Computed values

HSE06 predicts that Na2CdO2 [I4/mmm] has a computed minimum direct energy gap of 2.87 eV.